## Al3BP3Sb (space group Amm2)
GW (G0W0@PBE) results
calculated E_g (direct): 1.530 eV